Computed values

L12 Pt3Ti in No. 221, substitutional lead on the platinum site (Pb_Pt), 1 of 24 replaced
functional: DFT-LDA
remark: doubtful: it includes the strain energy of another functional's geometry
substitution energy E_sub: 3.44 eV

rhombohedral HfLa2SrO6 in No. 146, substitutional phosphorus on the oxygen site (P_O) (next to 1 Hf, 2 La and 1 Sr), 1 of 18 replaced
functional: SevenNet-0 (machine-learned potential)
substitution energy E_sub: 5.57 eV

monoclinic AlGaNSb in No. 9, substitutional arsenic on the nitrogen site (As_N), 1 of 8 replaced
functional: r2SCAN+D4
remark: doubtful: it includes the strain energy of another functional's geometry
substitution energy E_sub: 0.68 eV

Ag2GaGeTe4 in I-4, Fe substituting for Ga, 1 in 4
functional: r²SCAN
substitution energy E_sub: 0.35 eV

tetragonal RbCs3Br4 in No. 139, substitutional barium on the rubidium site (Ba_Rb), 1 of 5 replaced
functional: DFT-LDA
remark: doubtful: it includes the strain energy of another functional's geometry
substitution energy E_sub: 0.58 eV

hexagonal InZnZr4C2 in No. 187, substitutional gold on the zinc site (Au_Zn), 1 of 4 replaced
functional: optPBE-vdW
remark: doubtful: it includes the strain energy of another functional's geometry
substitution energy E_sub: -0.70 eV

wurtzite-stannite Cu2ZnGeS4 in Pmn21, Cd substituting for Cu, 1 in 8
functional: GGA-PBEsol
substitution energy E_sub: 0.73 eV

Pt3Se4 in I41/amd, Cu substituting for Pt (6-fold site), 1 in 12
functional: GGA-PBEsol
substitution energy E_sub: 0.63 eV

zinc-blende AlP, substitutional tungsten on the aluminum site (W_Al), 1 of 27 replaced
functional: optB88-vdW
remark: doubtful: it includes the strain energy of another functional's geometry
substitution energy E_sub: 3.98 eV

monoclinic As2Se3, substitutional antimony on the selenium site (Sb_Se) (site 2 of 3), 1 of 24 replaced
functional: DFT-LDA
remark: doubtful: it includes the strain energy of another functional's geometry
substitution energy E_sub: 1.10 eV

trigonal Pt6YB2 in No. 162, substitutional chlorine on the boron site (Cl_B), 1 of 6 replaced
functional: GGA-PBEsol
substitution energy E_sub: 1.06 eV

triclinic PtBa6As2 in No. 2, substitutional cobalt on the platinum site (Co_Pt), 1 of 4 replaced
functional: r2SCAN+rVV10
remark: doubtful: it includes the strain energy of another functional's geometry
substitution energy E_sub: 3.72 eV

Ta2Se in P4/nmm, B substituting for Se, 1 in 8
functional: PET-MAD-S 1.6 (machine-learned potential)
remark: doubtful: it includes the strain energy of another functional's geometry
substitution energy E_sub: 1.61 eV

CaPd2Au4 in I4/mmm, Zn substituting for Pd, 1 in 8
functional: vdW-DF2
remark: doubtful: it includes the strain energy of another functional's geometry
substitution energy E_sub: -0.58 eV

trigonal Mo2ZnMgN4 in No. 164, substitutional phosphorus on the nitrogen site (P_N) (next to 3 Mg and 3 Mo), 1 of 16 replaced
functional: r²SCAN
substitution energy E_sub: 3.37 eV

c-BAs, substitutional chlorine on the arsenic site (Cl_As), 1 of 27 replaced
functional: GGA-PBEsol
substitution energy E_sub: 3.94 eV

YV6Sn6 in P6/mmm, Bi substituting for Sn (6-fold site), 1 in 18
functional: DFT-LDA
remark: doubtful: it includes the strain energy of another functional's geometry
substitution energy E_sub: 0.70 eV

monoclinic Pb2As3O6Br in No. 11, substitutional silicon on the arsenic site (Si_As) (site 1 of 3), 1 of 12 replaced
functional: BEEF-vdW
remark: doubtful: it includes the strain energy of another functional's geometry
substitution energy E_sub: -1.16 eV

Ba2CaAu in P4/mmm, Zn substituting for Au, 1 in 8
functional: TM
remark: doubtful: it includes the strain energy of another functional's geometry
substitution energy E_sub: 1.01 eV

tetragonal IrHfCa in No. 129, substitutional niobium on the hafnium site (Nb_Hf), 1 of 8 replaced
functional: GGA-PBEsol
substitution energy E_sub: 0.78 eV

B20 AlPt in No. 198, substitutional zinc on the platinum site (Zn_Pt), 1 of 16 replaced
functional: GGA-PBEsol
substitution energy E_sub: 1.74 eV

monoclinic Sn2Zn2PSb3 in No. 5, substitutional indium on the zinc site (In_Zn), 1 of 8 replaced
functional: MACE-MPA-0 (machine-learned potential)
substitution energy E_sub: 0.18 eV

tetragonal AlCu3Ti4 in No. 99, substitutional molybdenum on the titanium site (Mo_Ti) (site 2 of 4), 1 of 16 replaced
functional: PET-MAD-S 1.6 (machine-learned potential)
substitution energy E_sub: 0.60 eV

6H-FeBaO3 in No. 194, substitutional silicon on the oxygen site (Si_O) (site 1 of 2), 1 of 18 replaced
functional: r²SCAN
remark: doubtful
substitution energy E_sub: 1.57 eV

monoclinic Nb4Ta2As3P3 in No. 8, substitutional vanadium on the niobium site (site 1 of 4), 1 of 12 replaced
functional: PET-OMat-S (machine-learned potential)
substitution energy E_sub: 0.56 eV

HfNiCuIn in P-3m1, Nb substituting for Hf, 1 in 8
functional: PET-MAD-S 1.6 (machine-learned potential)
substitution energy E_sub: 0.96 eV

cubic Ti4C3N in No. 221, substitutional sulfur on the nitrogen site (S_N), 1 of 4 replaced
functional: r²SCAN
remark: doubtful
substitution energy E_sub: 2.25 eV

cubic K2CsSb, substitutional radium on the cesium site (Ra_Cs), 1 of 8 replaced
functional: HSE
remark: doubtful
substitution energy E_sub: 0.77 eV

monoclinic Na2CS3 in No. 15, substitutional magnesium on the sodium site (Mg_Na), 1 of 12 replaced
functional: vdW-DF2
remark: doubtful: it includes the strain energy of another functional's geometry
substitution energy E_sub: 0.52 eV

AgAuS2 in P-1, Cd substituting for Ag, 1 in 9
functional: PBEsol+D3
remark: doubtful: it includes the strain energy of another functional's geometry
substitution energy E_sub: -1.47 eV

tetragonal In2CdO4 in No. 141, substitutional cobalt on the cadmium site (Co_Cd), 1 of 4 replaced
functional: HSE
substitution energy E_sub: -0.48 eV

triclinic Sn4Pt2Fe in No. 2, substitutional nickel on the iron site (Ni_Fe), 1 of 4 replaced
functional: r²SCAN
substitution energy E_sub: -0.60 eV